r2SCAN run on Pd2Pt4Ge3 in Amm2, uniaxially strained by +2% along [010], zero transverse strain finished: electronic density of states near the Fermi level (within about 0.2 eV) = 0.225 states/eV per atom, strain energy = 4.203 meV per atom, uniaxial stress (+ tensile, − compressive) = 4.384 GPa
r2SCAN run on Fe7Co2 in P-3m1, biaxially strained by +0.5% in the (0001) plane finished: electronic density of states near the Fermi level (within about 0.2 eV) = 0.328 states/eV per atom, spin polarisation in the vicinity of the Fermi level = -25.24 %, maximum atom-resolved spin moment = 2.832 Bohr magnetons
rMS-RPBEl run on EuMnAlIn2 in P4/mmm finished: electronic density of states near the Fermi level (within about 0.2 eV) = 1.323 states/eV per atom, spin polarisation in the vicinity of the Fermi level = 75.13 %, maximum atom-resolved spin moment = 6.596 Bohr magnetons
r2SCAN+SOC run on Np in P4/nmm, +3.6% biaxial strain in (001), no Poisson relaxation finished: electronic density of states near the Fermi level (within about 0.2 eV) = 2.881 states/eV per atom, average v_F = 1.457 10⁵ m/s, strain energy = 76.20 meV per atom, direction-averaged in-plane stress σ_ip (positive for tension) = 15.89 GPa
PBEsol run on Pt2FePd in Imm2 finished: electronic density of states near the Fermi level (within about 0.2 eV) = 1.107 states/eV per atom, average v_F = 3.142 10⁵ m/s, spin polarisation in the vicinity of the Fermi level = -19.94 %, maximum atom-resolved spin moment = 3.151 Bohr magnetons
MGGAC run on NbPd2 in Immm finished: electronic density of states near the Fermi level (within about 0.2 eV) = 0.593 states/eV per atom, average v_F = 5.660 10⁵ m/s
HSE03+SOC run on SrAuAs in P-6m2, +2.4% biaxial strain in (0001), no Poisson relaxation finished: electronic density of states near the Fermi level (within about 0.2 eV) = 0.121 states/eV per atom, strain energy = 16.39 meV per atom, direction-averaged in-plane stress σ_ip (positive for tension) = 4.192 GPa
r2SCAN run on Mn2IrAl2B2 in Cmmm, constrained to the Mn2CoAl2B2 lattice finished: electronic density of states near the Fermi level (within about 0.2 eV) = 0.331 states/eV per atom, spin polarisation in the vicinity of the Fermi level = 58.20 %, maximum atom-resolved spin moment = 0.608 Bohr magnetons
LDA run on UAuCu4 in F-43m (remark: not the ground state) finished: electronic density of states near the Fermi level (within about 0.2 eV) = 1.956 states/eV per atom, spin polarisation in the vicinity of the Fermi level = 85.89 %
TPSS run on NiCuAl4 in P3m1, biaxially strained by -3% in the (10-10) plane finished: electronic density of states near the Fermi level (within about 0.2 eV) = 0.332 states/eV per atom
PBEsol run on MgSc3N in Cmmm (remark: doubtful: the average over energy may be far from the value at the Fermi level itself, and can even change the other way) finished: electronic density of states near the Fermi level (within about 0.2 eV) = 0.898 states/eV per atom
r2SCAN run on Ti3ZrNb2GeSi2 in Amm2 finished: electronic density of states near the Fermi level (within about 0.2 eV) = 0.366 states/eV per atom
PBEsol run on PtCoCu6 in P4/mmm, biaxially strained by +2.4% in the (001) plane finished: electronic density of states near the Fermi level (within about 0.2 eV) = 0.764 states/eV per atom, spin polarisation in the vicinity of the Fermi level = -57.15 %, maximum atom-resolved spin moment = 1.405 Bohr magnetons, strain energy = 4.438 meV per atom, direction-averaged in-plane stress σ_ip (positive for tension) = 2.313 GPa
PBEsol run on LiNi5 in R32 finished: electronic density of states near the Fermi level (within about 0.2 eV) = 1.563 states/eV per atom, spin polarisation in the vicinity of the Fermi level = -76.10 %, maximum atom-resolved spin moment = 0.598 Bohr magnetons, relative energy E_rel (reference: P-62m structure) = -8.27 meV per atom
optB86b-vdW run on Zr5Te4 in I4/m, -3% biaxial strain in the (001) plane finished: electronic density of states near the Fermi level (within about 0.2 eV) = 0.585 states/eV per atom
PBEsol run on CaCoRuGe2 in I-4m2, uniaxially strained by +2.4% along [001], zero transverse strain finished: electronic density of states near the Fermi level (within about 0.2 eV) = 0.620 states/eV per atom, strain energy = 4.500 meV per atom, uniaxial stress (+ tensile, − compressive) = 3.581 GPa